Simulation summary

formula  case  functional  remark  result
the gas-phase dissociation CoO(OH)⁺ → CoO + OH⁺  -  ωB97M-V//ωB97X-D3(BJ)  not checked against measurements; a ground state's spin is unsure; spin-contaminated  dissociation energy at 0 K 6.34 eV
the reaction CCHCHCC* → CHCHC* + C2* on Ru(10-15)  -  harmonic transition-state theory on rev-vdW-DF2  this method missed its lab check on barriers  log10 of the forward rate constant in s⁻¹ (200 °C) 3.6; log10 of the forward rate constant in s⁻¹ (300 °C) 5.4; log10 of the forward rate constant in s⁻¹ (400 °C) 6.6; log10 of the backward rate constant in s⁻¹ (300 °C, per site at unit coverages) 2.5
the aqueous cleavage of the P-O bond of PO(OH)2-OPO(OH)2 (a cluster model of phosphosilicate glass) by water  3 further explicit waters, in pure water, direct path with no adduct  ωB97M-V/SMD//B3LYP-D4  this method missed its lab check  gas-phase electronic part of the Gibbs energy barrier at 25 °C 157.5 kJ/mol; continuum solvation part of the Gibbs energy barrier at 25 °C -51.7 kJ/mol; zero-point part of the Gibbs energy barrier at 25 °C -3.5 kJ/mol; thermal enthalpy part of the Gibbs energy barrier at 25 °C -1.3 kJ/mol; entropic (-TΔS) part of the Gibbs energy barrier at 25 °C 2.3 kJ/mol
electron-induced dipolar dissociation of gaseous W(O)H2 into H⁻ and W(O)H⁺  -  r2SCAN-D4//ωB97X-D3(BJ)  not checked against measurements  thermochemical threshold energy at 0 K 10.53 eV